Task: estimate the DFT (PBE) result for Ba₂IrH₅ (I4mm, no. 107).
Answer: ΔE_f -0.56 eV/atom

Task: estimate the DFT (r2SCAN) result for LaBiIrO6 (P21).
Answer: net magnetic moment μ 0.00 μB per atom

Q: What does hybrid DFT (HSE06) give for Sm₂Mo₂O₇ (I4₁/a, no. 88) (remark: 4f levels left out)?
A: The bandgap calculated with the HSE06 hybrid functional is 0.89 eV.

Q: What does DFT (r2SCAN) give for europous bromide (P4₂/mnm, no. 136)?
A: The net magnetic moment μ is 2.33 μB per atom.

Task: estimate the r²SCAN+U result for Sc2O3 (Immm) (no spin).
Answer: ΔE_f -3.87 eV/atom
Measurements on Sc2O3 (Ia-3) find a formation enthalpy of -1910.6 kJ/mol.

Task: estimate the r²SCAN+U result for Ba₁₂Cr₁₀O₂₅(BO₃)₂ (P6̄, no. 174).
Answer: volume per atom 14.6 Å³/atom

Task: estimate the DFT (r2SCAN) result for CsBaF₃ (Pnma, no. 62).
Answer: ΔE_f -3.60 eV/atom

Task: estimate the DFT (r2SCAN) result for Mn₂Fe₆O₁₁ (P1, no. 1) (remark: the magnetic order is undecided).
Answer: net magnetic moment μ 0.02 μB per atom

Q: What does DFT (PBE) give for NbVNi (Cmcm)?
A: The volume per atom is 14.1 Å³/atom.

Task: estimate the r²SCAN+rVV10 result for MnCr2S4 (C2/m).
Answer: volumetric mass density 3.97 g cm⁻³, decomposition energy ΔE_d (compound minus competing phases) 21 meV/atom and cohesive energy (E_coh) 4.41 eV/atom

Q: What does r²SCAN+D4 give for RhOF (Pmmn)?
A: The volume per atom is 11.5 Å³/atom.

Task: estimate the DFT (r2SCAN) result for CaMnPb (P4/nmm, no. 129).
Answer: ΔE_f -0.43 eV/atom